First-principles data

## YScSi$_{3}$Ge$_{3}$ (C2/m, monoclinic)
BEEF-vdW results
remark: doubtful: it includes the strain energy of another functional's geometry
enthalpy of mixing ΔH$_{mix}$ from the C2/m end members Y$_{2}$Si$_{3}$Ge$_{3}$ and Sc$_{2}$Si$_{3}$Ge$_{3}$: 15.22 meV per atom